BN(C(CH3)(NCH3))(CH3)* → Me-amd* + B* on Ru(0001) (Me-amd: N,N'-dimethylacetamidinate) was studied in optB88-vdW//rev-vdW-DF2 (remark: the same calculation in rev-vdW-DF2 missed its lab check), where its activation barrier from the adsorbed reactant equals 1.13 eV.
Within RPBE//rev-vdW-DF2, the decomposition of surface-bound CH3CH(CH3)OH to surface-bound CH3CH(CH2)OH and H on Rh(111) with 9.9 coadsorbed CO per nm² (1.01 nm² cell) (remark: the reactant is unbound in this method, so this means little) is found to have an activation barrier from the adsorbed reactant of 1.43 eV.
Within r2SCAN+rVV10//rev-vdW-DF2, the splitting of surface-bound HI into adsorbed hydrogen and iodine atoms on Si-terminated NbSi2(10-12) (remark: the same calculation in rev-vdW-DF2 missed its lab check; the surface itself rearranges; the top lies below the separated reactants or products) is found to have an activation barrier from the adsorbed reactant of -0.03 eV and an energy of the transition state relative to the gas-phase reactant of -0.42 eV.
Within optB88-vdW//rev-vdW-DF2, splitting of chemisorbed SiH2I into adsorbed SiH2 and an iodine adatom on Si-terminated Mo3Si(110) (remark: the same calculation in rev-vdW-DF2 missed its lab check) is found to have an activation barrier from the adsorbed reactant of 0.22 eV.
Within RPBE//rev-vdW-DF2, the surface reaction HCOOH_ads → HCOO_ads + H_ads on Ir(111) with 11.6 × 10¹⁴ cm⁻² of preadsorbed F (1.03 nm² cell) (remark: the barrier may be too high, as the path starts above the reactants' lowest state) is found to have an activation barrier from the adsorbed reactant of 1.25 eV, a reverse activation barrier from the separately adsorbed products of 1.00 eV and an energy of the transition state less that on the clean surface, both relative to the gas of 0.08 eV.
Within optB88-vdW//rev-vdW-DF2, the formation of H* and N* from NH* on the Si-terminated (021) plane of C49-type TiSi2 (axis convention a < c < b) (remark: the same calculation in rev-vdW-DF2 missed its lab check) is found to have an activation barrier from the adsorbed reactant of 1.36 eV.
Within rev-vdW-DF2, AlF3(a) → AlF2(a) + F(a) on CoAl(110)-Al/Co (remark: this method missed its lab check) is found to have an activation barrier from the adsorbed reactant of 0.64 eV and an energy of the transition state relative to the gas-phase reactant of -1.21 eV.
Within rev-vdW-DF2, the reaction AlH3(N(CH3)3)* → AlH2(N(CH3)3)* + H* on Al/Sc-terminated Al3Sc(111) precovered with 16.4 Al per nm² (1.16 nm² cell) (remark: this method missed its lab check on clean surfaces' barriers; the surface itself rearranges; the barrier may be too high, as the path starts above the reactants' lowest state) is found to have an activation barrier from the adsorbed reactant of 0.51 eV.
Within optB88-vdW//rev-vdW-DF2, MoHO2Br(a) → MoO2Br(a) + H(a) on the Mo(110) facet (remark: the same calculation in rev-vdW-DF2 missed its lab check) is found to have an activation barrier from the adsorbed reactant of 0.44 eV.
decomposition of adsorbed Hf(NH)I2 to adsorbed HfI2 and adsorbed NH on Hf/N-terminated HfN(100) was studied in rev-vdW-DF2 (remark: this method missed its lab check; the program warned about an electronic state), where its activation barrier from the adsorbed reactant equals 2.19 eV.
Within RPBE//rev-vdW-DF2, the reaction C2H6* → C2H5* + H* on Si-terminated tetragonal MoSi2(112) (remark: the reactant is unbound in this method, so this means little) is found to have an activation barrier from the adsorbed reactant of 1.54 eV.
splitting of CoH(PF3)2* into co-products CoH(PF3)* and PF3* on the (0001) face of cobalt was studied in rev-vdW-DF2 (remark: this method missed its lab check; an earlier saddle may be higher; the saddle is mainly another motion than the bond's breaking), where its activation barrier from the adsorbed reactant equals 0.41 eV.